Computed values

r2SCAN predicts that rubidium zirconate (Cmc2₁) has an electron effective mass of 0.48 mₑ. r2SCAN gives SrGaAlO4 (P21) an electron effective mass of 0.42 mₑ. r2SCAN predicts that KNb5O13 (Pbcm) has an electron effective mass of 2.36 mₑ. r2SCAN+rVV10 gives InI (Fm-3m) an electron effective mass of 0.29 mₑ. r2SCAN predicts that Ac2MgO4 (I4/mmm) has an electron effective mass of 0.50 mₑ. r2SCAN predicts that chalcopyrite copper gallium sulfide (I4̄2d) has an electron effective mass of 0.19 mₑ. In the lab, CuGaS2 (I-42d) shows an electron mass of 0.13 m_e (phase-shift-difference). r2SCAN+D4 gives GeIBr (Pmmn) an electron effective mass of 0.19 mₑ. r2SCAN gives LiCaSb (Pnma) an electron effective mass of 0.47 mₑ. r2SCAN gives KMnSb (P4/nmm) an electron effective mass of 1.34 mₑ. r2SCAN predicts that Mg₄Sb₂O₉ (P3̄c1) has an electron effective mass of 0.39 mₑ. r2SCAN+rVV10 gives Ag₂TeBr₆ (P3̄1m) an electron effective mass of 0.93 mₑ. r2SCAN+rVV10 predicts that ordered SiI₀.₅Br₀.₅ (P3m1) has an electron effective mass of 0.32 mₑ. r2SCAN+rVV10 gives BaSn₂SeI₄ (I4/mcm) an electron effective mass of 0.28 mₑ. r2SCAN gives SrCu2GeSe4 (Ama2) an electron effective mass of 0.57 mₑ. r2SCAN gives Tl₂Pb₂Ge₂O₇ (P3̄m1) an electron effective mass of 0.49 mₑ. r2SCAN+rVV10 predicts that CaAgP (P6₃/mmc) has an electron effective mass of 0.44 mₑ. r2SCAN+rVV10 predicts that Hg2SnSe4 (I-4) has an electron effective mass of 0.09 mₑ. r2SCAN gives Hg₃As₄O₁₂ (P3̄1m) an electron effective mass of 0.23 mₑ. r2SCAN gives strontium tellurate (P2/c) an electron effective mass of 0.57 mₑ. r2SCAN predicts that KFeSe₂ (C2/m) has an electron effective mass of 4.86 mₑ. r2SCAN+rVV10 predicts that LiMnSb (P4/nmm) has an electron effective mass of 0.70 mₑ. r2SCAN predicts that Ca₆SiN₂Se (R32) has an electron effective mass of 0.38 mₑ. r2SCAN gives 2H-tungsten diselenide (P6₃/mmc) an electron effective mass of 0.51 mₑ. r2SCAN gives MoTeSe (Pnnm) an electron effective mass of 0.44 mₑ. r2SCAN gives InGaTe2 (P63mc) an electron effective mass of 0.26 mₑ. r2SCAN gives Zn₂VN₃ (Cmc2₁) an electron effective mass of 0.86 mₑ. r2SCAN+rVV10 gives AgSbCl₆ (R3̄) an electron effective mass of 0.78 mₑ. r2SCAN predicts that Sc3AsSe2Br2 (Immm) has an electron effective mass of 0.68 mₑ. r2SCAN predicts that PbLuCuSe₃ (Cmcm) has an electron effective mass of 0.50 mₑ. r2SCAN gives Na2ZrTeO6 (P21/c) an electron effective mass of 0.55 mₑ. r2SCAN+rVV10 gives MgIn₂Se₂S₂ (R3̄m) an electron effective mass of 0.18 mₑ. r2SCAN+D4 gives 2H-molybdenum sulfide selenide (P6₃mc) an electron effective mass of 0.66 mₑ.